{"compound": "beta-Si3N4", "system": "P at the Si position, charge 0, spin 1/2, about C1 symmetry, nucleus: N with 1 P at 1.69 Å and 2 Si at 1.74 to 1.75 Å, 1.69 Å from the atom with the most spin", "method": "PBEsol on HSE06 geometries", "remark": "this charge is never the stable one", "a_iso(¹⁴N) [MHz]": 20.4, "axial part b of the ¹⁴N hyperfine interaction (A∥ = a_iso + 2b) [MHz]": 2.47, "¹⁴N quadrupole coupling constant e²qQ/h [MHz]": -2.98, "integrated spin magnetization in the atom's Voronoi volume [electrons]": 0.066}
{"compound": "GaN", "system": "Ga self-interstitial, charge +2, spin 1/2, about C3v symmetry, nucleus: N with 4 Ga at 1.93 to 1.95 Å, 5.85 Å from the atom with the most spin, mean of 3 alike", "method": "DD-PBE0 on HSE06 geometries", "a_iso(¹⁴N) [MHz]": 3.33, "axial part b of the ¹⁴N hyperfine interaction (A∥ = a_iso + 2b) [MHz]": 0.39, "integrated spin magnetization in the atom's Voronoi volume [electrons]": 0.008}